Relaxed structures from a DFT study of interstitial O near the interface of amorphous HfO2 on amorphous InGa3Zn2O8

They can include metastable forms and reference structures, such as a clean host or a free molecule. Learned potentials proposed many of the starting structures, and made any amorphous part.

A periodic cell (Ga30Hf40In10O161Zn20, charge +2), relaxed in HSE06:
261
Lattice="11 0 0 0 11 0 0 0 25.96" pbc="T T T"
O 6.306 8.388 0.013
Ga 0.857 4.853 0.202
O 0.619 1.324 0.37
Ga 1.81 9.341 0.559
O 4.5 5.75 0.724
O 4.275 10.986 0.655
O 0.606 7.977 0.773
O 10.259 5.831 0.945
O 3.458 8.467 0.911
Zn 4.746 1.89 1.001
In 9.724 2.436 1.096
O 7.695 9.962 1.336
Zn 7.268 0.855 1.721
O 1.823 5.491 1.691
O 7.185 5.872 1.713
Zn 7.086 7.971 1.803
In 9.766 9.835 1.857
O 1 10.342 1.928
Ga 1.384 1.281 2.126
O 6.209 2.615 2.144
Zn 5.718 4.58 2.109
Ga 4.49 9.772 2.093
O 3.134 2.016 2.181
Ga 0.503 6.766 2.27
O 9.067 7.798 2.33
O 0.574 3.012 2.385
O 9.329 0.871 2.48
O 8.883 3.718 2.54
Ga 8.9 5.596 2.53
In 3.451 6.765 2.459
Zn 2.626 3.833 2.704
O 5.207 8.073 2.859
O 5.755 0.048 2.985
O 1.7 7.853 3.149
O 4.228 4.911 3.37
O 10.591 5.775 3.548
O 3.318 10.165 3.457
Zn 7.554 2.858 3.623
Zn 4.029 1.001 3.699
Ga 1.491 9.656 3.727
Ga 0.174 4.058 3.881
O 10.288 9.653 4
O 1.163 0.742 4.064
O 8.186 6.063 4.281
In 10.084 0.804 4.506
In 9.052 7.96 4.482
Ga 6.743 10.641 4.455
O 1.903 4.254 4.571
Ga 5.443 7.874 4.7
O 7.095 8.877 4.659
O 8.02 0.955 4.937
O 3.457 6.89 4.877
O 10.245 2.963 5.028
O 6.603 3.577 5.08
Ga 3.461 5.05 5.162
O 3.69 1.928 5.288
Ga 7.215 5.202 5.529
O 1.613 9.313 5.588
O 5.892 6.437 5.706
O 5.883 0.21 5.977
In 1.907 1.216 6.01
Zn 5.072 2.898 6.145
Ga 2.752 8.024 6.111
O 4.569 8.68 6.329
O 9.723 7.904 6.444
O 10.808 0.334 6.557
Zn 10.999 9.334 6.662
Ga 7.452 1.074 6.754
Ga 10.473 3.392 6.789
O 4.093 4.525 6.838
Ga 4.737 10.363 7.096
O 1.075 2.634 7.298
O 10.54 5.134 7.302
O 7.935 5.206 7.258
Zn 5.654 7.234 7.398
O 3.034 10.995 7.398
O 6.334 2.317 7.543
O 9.12 2.322 7.57
Ga 9.142 6.603 7.595
O 2.067 7.426 7.709
O 8.319 10.767 7.81
Ga 9.934 0.648 8.21
O 7.39 7.643 8.25
Zn 0.941 5.9 8.254
In 7.715 3.598 8.607
O 5.777 10.384 8.599
O 0.406 9.835 8.655
Ga 4.237 4.66 8.766
O 4.575 6.618 8.895
Ga 7.45 9.417 8.855
Ga 2.21 10.325 8.904
Zn 1.79 2.646 8.997
Zn 5.507 1.479 9.134
O 3.793 2.874 9.142
O 10.203 6.913 9.189
Ga 2.866 7.383 9.44
O 6.073 4.595 9.649
O 2.379 5.469 9.598
O 3.472 9.166 9.598
O 1.984 0.77 9.98
O 7.216 2.015 10.016
Ga 10.727 8.707 9.989
O 9.936 1.024 10.058
O 8.956 9.33 10.13
In 6.368 6.657 10.153
O 8.891 4.16 10.409
O 6.441 8.847 10.499
Ga 9.571 5.88 10.641
O 1.337 7.858 10.582
O 1.14 3.141 10.741
Ga 4.878 9.888 10.682
O 4.885 0.712 10.776
Ga 8.316 0.924 10.991
In 3.364 2.012 11.136
Zn 0.52 0.481 11.16
O 8.168 6.853 11.182
Zn 7.21 3.482 11.378
Ga 1.853 4.797 11.378
O 3.587 4.036 11.67
O 10.99 5.335 11.652
Ga 7.974 8.798 11.683
O 0.109 9.648 11.842
In 10.274 3.131 11.948
O 5.162 6.717 11.859
O 7.737 10.69 12.207
O 4.526 9.422 12.416
O 8.297 2.138 12.463
Ga 4.63 5.183 12.532
Ga 1.155 8.086 12.462
O 2.146 6.37 12.784
O 2.894 1.095 12.92
O 0.052 1.347 12.879
O 6.209 4.119 12.959
Zn 5.715 8.107 13.19
O 1.359 3.812 13.285
O 10.619 7.449 13.372
O 7.626 8.263 13.387
Zn 10.334 10.421 13.435
Zn 3.409 10.314 13.582
O 7.041 5.063 13.665
O 9.784 4.133 13.761
Hf 0.243 5.55 13.798
Hf 7.416 0.832 14.049
O 2.123 8.669 14.039
Hf 1.647 2.072 14.074
O 4.258 5.279 14.335
Zn 8.992 7.562 14.546
Hf 3.132 6.973 14.689
O 8.856 10.675 14.712
O 5.656 1.869 14.829
O 7.052 4.63 14.998
O 4.926 7.883 14.96
O 0.32 10.582 15.109
O 6.176 10.466 15.248
O 8.534 2.092 15.286
Hf 4.988 3.681 15.308
O 1.607 5.735 15.316
O 3.052 10.839 15.426
O 3.09 2.905 15.49
O 10.003 5.935 15.513
Hf 9.098 4.037 15.695
O 0.589 2.002 15.804
Hf 9.938 0.795 16.089
O 7.999 7.799 16.219
Hf 1.546 9.458 16.155
Hf 4.755 0.493 16.298
Hf 6.194 8.706 16.386
O 2.658 7.692 16.585
O 10.925 8.105 16.76
O 10.868 4.064 16.955
Hf 0.564 6.182 17.005
Hf 1.809 2.975 17.202
O 5.375 4.048 17.163
O 8.235 4.449 17.437
O 4.742 9.759 17.466
O 5.44 7.209 17.632
O 9.953 10.414 17.568
O 6.007 1.195 17.721
Hf 9.077 8.518 17.838
O 3.478 1.838 17.871
O 9.516 1.908 17.854
O 2.114 10.113 17.899
O 2.067 4.844 17.975
O 7.341 9.623 18.004
Hf 6.749 5.676 18.078
Hf 3.601 8.101 18.439
O 1.01 1.77 18.623
O 10.669 5.783 18.84
O 8.135 6.907 18.814
Hf 5.238 2.789 18.892
Hf 10.014 3.694 18.872
O 1.634 7.572 19.04
Hf 10.139 0.527 19.252
Hf 6.55 0.03 19.373
Hf 2.672 0.494 19.352
O 6.014 4.726 19.585
O 10.083 8.402 19.606
O 3.776 6.416 19.651
O 6.931 2.121 19.875
Hf 1.744 5.672 19.903
O 4.65 0.945 19.999
O 3.442 9.455 20.021
O 8.698 4.543 20.081
O 0.788 10.762 20.174
O 8.454 10.842 20.172
O 0.644 3.948 20.263
O 9.843 2.158 20.47
O 4.127 3.423 20.47
Hf 9.429 6.472 20.466
Hf 0.86 8.771 20.582
O 6.215 9.803 21.006
O 2.337 1.625 21.137
Hf 4.663 5.314 21.249
O 0.369 6.768 21.282
Hf 7.606 3.32 21.367
O 8.109 7.688 21.399
Hf 0.547 2.36 21.549
O 2.598 5.572 21.737
Hf 4.395 9.062 21.868
Hf 8.167 9.632 21.88
O 5.293 7.192 21.992
O 10.316 9.484 21.982
Hf 4.176 2.023 22.061
O 6.569 4.907 22.056
O 2.302 8.424 22.084
O 9.066 5.556 22.369
O 6.198 2.177 22.523
O 4.203 10.972 22.524
O 4.19 3.988 22.934
O 8.666 2.817 22.998
Hf 7.222 6.666 22.955
O 0.453 3.511 23.137
Hf 1.634 6.766 23.092
O 0.426 0.964 23.227
O 7.245 8.7 23.532
O 8.72 10.749 23.541
Hf 10.72 10.17 23.807
Hf 9.612 4.412 23.935
O 3.149 1.709 24.031
O 0.334 8.199 23.965
O 4.279 8.928 24.01
Hf 7.076 2.201 24.438
O 3.118 6.378 24.391
O 0.312 5.791 24.512
O 5.803 5.986 24.483
Hf 3.913 10.857 24.566
O 6.064 0.302 24.679
Hf 1.25 2.204 24.674
O 8.551 6.453 24.654
Hf 4.128 4.503 24.832
O 1.895 10.274 24.949
O 8.016 3.899 25.132
Hf 7.509 9.978 25.18
O 5.392 3.005 25.413
Hf 10.203 7.361 25.409
Hf 4.645 7.476 25.372
O 10.668 3.495 25.54
O 2.318 3.834 25.481
O 9.63 9.4 25.548
Zn 7.208 5.492 25.817
O 8.189 1.256 25.894

A periodic cell (Ga30Hf40In10O161Zn20, charge +1, net moment 1 μB), relaxed in HSE06:
261
Lattice="11 0 0 0 11 0 0 0 25.96" pbc="T T T"
O 6.307 8.393 0.014
Ga 0.877 4.849 0.196
O 0.623 1.321 0.373
Ga 1.817 9.341 0.566
O 4.518 5.748 0.736
O 4.295 10.988 0.656
O 0.571 8.017 0.811
O 3.463 8.464 0.909
Zn 4.76 1.893 0.988
O 10.282 5.838 0.951
In 9.726 2.444 1.091
O 7.714 9.957 1.331
Zn 7.284 0.851 1.718
O 1.836 5.5 1.686
O 7.189 5.864 1.721
Zn 7.087 7.966 1.79
In 9.781 9.82 1.849
O 1.023 10.353 1.941
Ga 1.39 1.291 2.121
O 6.215 2.624 2.148
Zn 5.708 4.582 2.095
Ga 4.503 9.779 2.09
O 3.141 2.022 2.169
Ga 0.517 6.769 2.275
O 0.581 3.023 2.379
In 3.466 6.768 2.448
O 9.044 7.786 2.353
O 9.342 0.871 2.469
Ga 8.902 5.619 2.544
O 8.905 3.732 2.554
Zn 2.62 3.835 2.697
O 5.218 8.083 2.858
O 5.769 0.058 2.98
O 1.72 7.861 3.147
O 4.22 4.91 3.37
O 3.341 10.18 3.465
Zn 7.553 2.881 3.624
O 10.598 5.791 3.554
Zn 4.048 1.023 3.69
Ga 1.517 9.67 3.723
Ga 0.149 4.061 3.87
O 10.269 9.661 3.997
O 1.165 0.767 4.064
O 8.194 6.062 4.31
In 10.077 0.806 4.496
In 9.028 7.976 4.495
Ga 6.736 10.669 4.47
O 1.881 4.247 4.568
Ga 5.433 7.896 4.702
O 7.08 8.906 4.689
O 8.009 0.996 4.921
O 3.461 6.898 4.871
O 10.232 2.968 5.029
O 6.618 3.584 5.105
Ga 3.436 5.056 5.145
O 3.695 2.005 5.246
Ga 7.213 5.216 5.564
O 1.595 9.319 5.572
O 5.894 6.462 5.709
O 5.859 0.271 5.97
In 1.895 1.347 5.977
Ga 2.729 8.029 6.091
Zn 5.066 2.942 6.159
O 4.538 8.72 6.308
O 10.786 0.369 6.546
O 9.692 7.937 6.461
Zn 10.984 9.362 6.639
Ga 7.444 1.164 6.736
Ga 10.412 3.419 6.792
O 4.059 4.559 6.823
Ga 4.694 10.412 7.067
O 3.002 0.09 7.344
O 1.03 2.691 7.306
O 7.924 5.209 7.293
O 10.506 5.168 7.273
Zn 5.6 7.259 7.392
O 6.313 2.359 7.574
O 9.068 2.356 7.589
Ga 9.117 6.622 7.604
O 2.001 7.431 7.664
O 8.278 10.808 7.753
Ga 9.902 0.656 8.194
Zn 0.909 5.894 8.238
O 7.351 7.658 8.226
O 0.372 9.867 8.628
O 5.738 10.393 8.576
In 7.673 3.637 8.713
Ga 4.181 4.712 8.746
Ga 7.414 9.443 8.764
Ga 2.155 10.421 8.839
O 4.506 6.697 8.879
Zn 1.724 2.708 9.023
O 3.735 2.922 9.125
Zn 5.493 1.568 9.151
O 10.16 6.924 9.213
Ga 2.805 7.435 9.389
O 3.412 9.226 9.447
O 5.978 4.67 9.534
O 2.332 5.503 9.566
O 1.944 0.83 9.966
O 9.912 1.02 10.036
Ga 10.713 8.731 9.97
O 8.923 9.384 10.012
O 7.18 2.077 10.12
In 6.323 6.663 10.13
O 8.769 4.232 10.517
O 6.371 8.849 10.463
Ga 4.814 9.928 10.53
O 1.332 7.889 10.57
O 4.845 0.736 10.722
O 1.031 3.232 10.734
Ga 9.518 5.916 10.692
Ga 8.309 0.922 10.986
In 3.362 2.072 11.125
Zn 0.502 0.499 11.161
O 8.142 6.977 11.187
Ga 1.8 4.885 11.368
Ga 7.944 8.864 11.536
Zn 7.245 3.457 11.677
O 3.468 4.076 11.675
O 10.943 5.421 11.691
O 5.16 6.582 11.842
O 0.041 9.632 11.802
In 10.311 3.126 12.07
O 4.284 9.411 12.213
O 7.719 10.634 12.181
O 8.401 2.035 12.512
Ga 4.755 4.989 12.538
Ga 1.145 8.093 12.466
O 2.069 6.372 12.788
O 2.919 1.13 12.885
O 0.113 1.303 12.908
Zn 5.344 8.091 13.033
O 6.028 3.799 13.062
O 1.196 3.792 13.329
O 7.338 8.261 13.307
Zn 10.351 10.478 13.427
O 10.634 7.505 13.453
Zn 3.344 10.33 13.526
O 9.591 4.237 13.74
Hf 0.156 5.542 13.839
O 7.71 7.089 13.784
O 2.136 8.663 14.024
Hf 7.406 0.853 14.091
Hf 1.772 2.112 14.14
O 4.228 5.267 14.32
Hf 3.087 6.891 14.666
O 8.84 10.686 14.697
O 5.715 1.848 14.938
O 4.858 7.902 14.883
Zn 9.595 7.788 15.046
O 0.246 10.445 15.15
Hf 5.295 3.795 15.198
O 6.153 10.446 15.194
O 8.53 2.116 15.32
O 1.572 5.69 15.308
O 3.017 10.881 15.371
O 3.14 2.911 15.474
O 7.021 4.863 15.638
O 10.028 5.87 15.636
Hf 8.876 4.134 15.702
O 0.673 1.886 15.816
Hf 9.954 0.794 16.099
Hf 1.604 9.442 16.13
O 8.059 8.025 16.15
Hf 4.735 0.534 16.286
Hf 6.14 8.683 16.322
O 2.632 7.625 16.578
O 10.902 8.058 16.704
O 10.989 4.005 16.988
Hf 0.63 6.127 17.065
Hf 1.877 2.959 17.188
O 5.273 3.928 17.201
O 4.671 9.69 17.344
O 5.467 7.129 17.54
O 9.886 10.369 17.563
O 6.017 1.096 17.743
O 8.435 4.274 17.674
O 3.509 1.739 17.854
O 9.583 1.826 17.866
Hf 6.762 5.494 17.855
Hf 8.966 8.515 17.92
O 2.099 10.082 17.893
O 2.152 4.83 17.995
O 7.221 9.534 18.092
Hf 3.645 8.033 18.402
O 1.068 1.731 18.638
O 8.155 6.777 18.712
Hf 10.072 3.623 18.845
Hf 5.257 2.742 18.879
O 10.736 5.729 18.886
O 1.668 7.519 19.031
Hf 10.193 0.459 19.246
Hf 2.692 0.45 19.344
Hf 6.564 0.006 19.42
O 6.111 4.649 19.519
O 3.841 6.381 19.634
O 10.096 8.349 19.608
O 6.971 2.065 19.865
Hf 1.787 5.614 19.919
O 4.667 0.918 20.03
O 3.537 9.397 19.979
O 8.854 4.465 20.22
O 0.838 10.689 20.178
O 8.493 10.771 20.159
O 0.743 3.896 20.296
Hf 9.436 6.421 20.449
O 9.906 2.069 20.469
O 4.151 3.409 20.456
Hf 0.874 8.705 20.567
O 2.364 1.571 21.144
O 6.245 9.804 21.07
Hf 4.727 5.298 21.198
Hf 7.61 3.295 21.326
O 0.392 6.723 21.296
O 8.094 7.663 21.352
Hf 0.581 2.327 21.542
O 2.667 5.582 21.742
Hf 4.42 9.037 21.855
Hf 8.2 9.599 21.88
Hf 4.195 1.996 22.044
O 6.609 4.899 22.031
O 5.317 7.175 21.997
O 10.338 9.442 21.989
O 2.322 8.408 22.066
O 9.101 5.633 22.435
O 6.211 2.147 22.522
O 4.205 10.946 22.527
O 4.224 3.967 22.918
O 8.677 2.821 22.973
Hf 7.252 6.659 22.956
O 0.464 3.485 23.146
Hf 1.662 6.754 23.082
O 0.454 0.941 23.242
O 7.289 8.676 23.54
O 8.742 10.74 23.536
Hf 10.742 10.153 23.802
Hf 9.64 4.389 23.915
O 3.171 1.699 24.038
O 0.384 8.193 23.984
O 4.292 8.907 24.01
Hf 7.093 2.195 24.419
O 3.131 6.359 24.403
O 0.335 5.782 24.511
O 5.816 5.966 24.485
Hf 3.932 10.841 24.559
O 6.084 0.29 24.676
Hf 1.27 2.193 24.675
O 8.544 6.479 24.706
Hf 4.148 4.488 24.8
O 1.917 10.272 24.96
O 8.041 3.89 25.119
Hf 7.531 9.967 25.172
O 5.418 3.002 25.408
Hf 10.223 7.345 25.4
Hf 4.659 7.459 25.368
O 10.685 3.496 25.546
O 2.34 3.826 25.481
O 9.646 9.393 25.542
Zn 7.227 5.473 25.823
O 8.2 1.258 25.894

A periodic cell (Ga30Hf40In10O161Zn20), relaxed in HSE06:
261
Lattice="11 0 0 0 11 0 0 0 25.96" pbc="T T T"
Ga 0.862 4.872 0.165
O 0.621 1.318 0.351
Ga 1.82 9.335 0.546
O 4.513 5.764 0.681
O 0.642 7.951 0.74
O 4.314 10.991 0.653
O 10.243 5.835 0.932
O 3.481 8.476 0.905
Zn 4.743 1.899 0.993
In 9.703 2.471 1.1
O 7.667 9.991 1.316
O 1.815 5.524 1.644
Zn 7.268 0.879 1.736
O 7.179 5.88 1.676
Zn 7.077 7.988 1.8
In 9.742 9.861 1.844
O 0.973 10.331 1.898
Ga 1.355 1.281 2.11
O 6.196 2.621 2.145
Zn 5.728 4.586 2.065
Ga 4.515 9.796 2.113
O 3.108 2.022 2.156
O 0.523 3.013 2.348
Ga 0.472 6.762 2.256
O 9.063 7.83 2.302
In 3.453 6.82 2.408
O 9.316 0.884 2.472
Ga 8.857 5.6 2.531
O 8.839 3.718 2.589
Zn 2.574 3.854 2.583
O 5.251 8.105 2.865
O 5.741 0.074 3.019
O 1.656 7.857 3.146
O 4.204 4.934 3.25
O 3.285 10.2 3.42
O 10.532 5.782 3.533
Zn 4.013 1.041 3.707
Zn 7.465 2.889 3.696
Ga 1.459 9.673 3.694
Ga 0.112 4.052 3.856
O 1.114 0.746 4.025
O 10.251 9.678 3.994
O 8.084 6.133 4.234
O 1.855 4.335 4.406
In 10.025 0.82 4.517
In 9.034 7.979 4.468
Ga 6.707 10.668 4.508
O 3.54 6.978 4.747
Ga 5.477 7.852 4.745
O 7.098 8.907 4.687
O 7.952 1.034 4.924
O 10.258 2.947 5.04
Ga 3.428 5.109 4.965
O 6.461 3.724 5.067
O 3.648 1.948 5.303
Ga 7.255 5.262 5.596
O 1.616 9.364 5.553
O 5.899 6.458 5.849
O 5.858 0.224 6.027
In 1.864 1.163 5.972
Ga 2.776 8.069 6.025
Zn 4.912 3.055 6.242
O 4.553 8.709 6.329
O 9.821 7.837 6.379
O 10.747 0.306 6.547
Zn 10.988 9.336 6.632
O 3.643 4.646 6.713
Ga 7.408 1.178 6.785
Ga 10.452 3.352 6.83
O 0.022 5.083 7.076
O 8.301 5.142 7.132
Ga 4.686 10.384 7.118
O 1.068 2.559 7.303
Ga 9.707 6.348 7.426
O 2.965 10.994 7.393
O 9.067 2.262 7.482
O 6.274 2.446 7.483
Zn 1.899 5.268 7.499
Zn 5.445 7.177 7.544
O 2.117 7.312 7.549
O 8.233 10.762 7.801
Ga 9.845 0.638 8.224
O 7.09 7.739 8.417
O 0.317 9.816 8.646
In 7.72 3.648 8.672
O 5.633 10.451 8.669
Zn 1.966 2.506 8.914
Ga 7.313 9.496 8.89
Ga 2.13 10.304 8.889
O 3.885 2.874 9.103
O 4.474 6.652 9.134
Zn 5.454 1.542 9.163
O 9.99 6.968 9.173
Ga 4.283 4.695 9.416
Ga 2.688 7.346 9.371
O 6.158 4.766 9.476
O 2.323 5.44 9.53
O 9.566 4.038 9.638
O 3.36 9.138 9.58
O 7.227 1.935 9.771
Ga 10.603 8.63 9.928
O 1.978 0.717 10.005
O 9.935 1.078 10.087
In 6.502 6.748 10.218
O 8.88 9.338 10.183
Ga 9.684 5.677 10.446
O 1.199 7.848 10.549
O 1.478 3.128 10.682
O 6.417 9.043 10.655
Ga 4.733 9.933 10.679
O 4.808 0.754 10.846
Zn 0.513 0.325 11.143
Ga 8.255 1.389 11.062
In 3.35 2.092 11.261
O 3.829 4.289 11.307
O 8.117 5.922 11.327
In 10.515 3.039 11.371
Ga 1.954 4.905 11.353
O 10.998 5.154 11.657
Ga 7.912 9.364 11.758
O 10.995 9.613 11.916
O 5.422 6.65 11.985
O 8.628 2.778 12.202
O 7.729 0.157 12.337
O 4.37 9.408 12.414
Zn 7.602 4.396 12.457
Ga 1.049 8.076 12.47
Ga 4.852 5.078 12.588
O 0.085 1.38 12.75
O 2.153 6.481 12.7
O 2.807 1.235 13.058
O 1.828 3.998 13.096
Zn 5.72 8.191 13.147
O 5.915 3.707 13.189
O 7.671 8.394 13.223
O 10.559 7.268 13.311
Zn 10.355 10.513 13.49
Zn 3.302 10.413 13.57
Hf 0.419 5.466 13.794
Hf 1.44 2.333 14.035
O 2.031 8.684 14.053
O 10.585 3.678 14.21
Hf 7.324 0.809 14.312
O 7.963 5.258 14.309
O 4.245 5.365 14.311
Zn 8.888 7.364 14.38
Hf 3.206 7.069 14.635
O 8.869 10.687 14.794
O 5.014 7.95 14.948
O 5.581 1.77 15.004
O 0.337 10.561 15.129
Hf 5.046 3.703 15.164
O 8.514 2.123 15.326
O 1.744 5.789 15.292
O 7.104 4.827 15.407
O 6.236 10.442 15.35
O 3.084 3.007 15.476
O 10.176 5.899 15.539
O 3.167 10.649 15.484
Hf 9.153 4.106 15.678
O 0.727 1.879 15.898
Hf 9.995 0.807 16.129
O 8.063 7.788 16.133
Hf 1.562 9.439 16.176
Hf 4.718 0.484 16.404
Hf 6.271 8.668 16.437
O 2.779 7.728 16.578
O 0.025 8.05 16.792
O 0.014 4.016 16.998
Hf 0.67 6.117 16.989
O 5.495 3.984 17.102
Hf 1.908 2.956 17.198
O 8.494 4.335 17.584
O 5.524 7.158 17.62
O 4.886 9.753 17.645
O 10.073 10.375 17.567
O 6.124 1.168 17.73
O 3.58 1.766 17.827
Hf 9.184 8.454 17.778
O 9.598 1.837 17.896
Hf 6.856 5.573 17.904
O 2.2 10.089 17.925
O 2.185 4.843 17.985
O 7.469 9.577 17.994
Hf 3.676 8.092 18.436
O 1.123 1.75 18.674
O 8.246 6.829 18.717
Hf 5.349 2.78 18.843
Hf 10.089 3.654 18.855
O 10.778 5.767 18.86
O 1.716 7.564 19.05
Hf 10.192 0.459 19.28
Hf 6.581 10.968 19.329
Hf 2.721 0.474 19.366
O 6.136 4.714 19.49
O 3.857 6.407 19.64
O 10.146 8.401 19.586
O 6.992 2.091 19.879
Hf 1.806 5.65 19.889
O 4.703 0.932 19.994
O 3.45 9.427 20.064
O 8.84 4.508 20.166
O 0.856 10.742 20.21
O 8.48 10.818 20.164
O 0.744 3.932 20.289
O 4.223 3.421 20.428
Hf 9.484 6.463 20.431
O 9.918 2.107 20.481
Hf 0.941 8.748 20.563
O 6.241 9.775 20.996
O 2.407 1.613 21.159
Hf 4.73 5.314 21.196
Hf 7.661 3.301 21.337
O 0.418 6.766 21.28
O 8.13 7.681 21.345
Hf 0.613 2.353 21.535
O 2.668 5.589 21.727
Hf 4.437 9.058 21.871
Hf 8.2 9.618 21.857
Hf 4.243 2.017 22.027
O 6.626 4.904 22.006
O 5.333 7.186 21.984
O 10.336 9.485 21.968
O 2.33 8.426 22.117
O 9.12 5.613 22.393
O 6.249 2.168 22.526
O 4.253 10.974 22.528
O 4.236 3.977 22.902
Hf 7.264 6.667 22.922
O 8.703 2.823 22.992
O 0.481 3.504 23.137
Hf 1.656 6.764 23.072
O 0.465 0.955 23.226
O 7.273 8.695 23.508
O 8.739 10.747 23.531
Hf 10.734 10.171 23.787
Hf 9.644 4.413 23.914
O 3.18 1.714 24.04
O 0.343 8.202 23.956
O 4.309 8.933 24.009
Hf 7.104 2.215 24.432
O 5.821 5.978 24.444
O 3.138 6.374 24.376
O 0.326 5.798 24.498
Hf 3.939 10.865 24.562
O 6.092 0.31 24.674
Hf 1.272 2.202 24.669
O 8.554 6.48 24.654
Hf 4.146 4.502 24.793
O 1.931 10.273 24.946
O 8.044 3.913 25.121
Hf 7.522 9.975 25.161
Hf 4.675 7.466 25.348
O 5.416 3.019 25.41
Hf 10.209 7.371 25.398
O 10.683 3.499 25.537
O 2.338 3.841 25.473
O 9.641 9.408 25.549
Zn 7.222 5.509 25.784
O 8.208 1.282 25.896
O 6.341 8.37 25.944
